Computed values

compound; symmetry; system; method; remark; result
AlSiS; #166; -; optB88-vdW; -; atomic volume 21.7 Å³ per atom
Ni3In2Ag; #191; -; r2SCAN+SOC; -; atomic volume 16.7 Å³ per atom
NbWAlCu; #25; -; hybrid DFT (HSE06); -; "electronic density of states near the Fermi level (within about 0.2 eV) 0.466 states/eV per atom; average Fermi velocity 3.870 10⁵ m/s"
HfSi4C5; #156; -; DFT (r2SCAN); -; electron effective mass m* 0.97 m_e
Sc2Se2Te; #71; biaxially strained by +1% in the (100) plane; GW (G0W0 from r2SCAN); -; calculated direct band gap 2.508 eV
YSc4AlN6; P-3m1; -; DFT (LDA); -; atomic volume 10.9 Å³ per atom
MgHg2ZnSe4; #160; same cell size and shape as MgHg2ZnS4; hybrid DFT (HSE06); -; calculated direct band gap 1.253 eV
Ca3NbSn2O9; #164; -; DFT (PBEsol); -; E_form -2.32 eV/atom
Hf4ZnGaC2; #187; -; rVV10; -; atomic volume 16.7 Å³ per atom
BaAgGaGe2; #119; -; AM05; doubtful: it includes the strain energy of another functional's geometry; E_form -0.39 eV/atom
NaAgS; #216; -; PBEsol+D3(BJ); -; electron effective mass m* 0.08 m_e
TiTaNi2Al4; #25; -; DFT (PBEsol); -; E_form -0.31 eV/atom